Calculated properties

Calculations on GaAs (space group F-43m) (in uniaxial strain normal to (100), lateral lattice held) with r²SCAN yield a separation of the gallium–arsenic neighbours most extended by the load at 33% applied tensile strain of 2.752 angstrom, a separation of the gallium–arsenic neighbours most extended by the load at 36% applied tensile strain of 2.781 angstrom, a separation of the gallium–arsenic neighbours most extended by the load at 39% applied tensile strain of 2.811 angstrom and a separation of the gallium–arsenic neighbours most extended by the load at 42% applied tensile strain of 2.841 angstrom.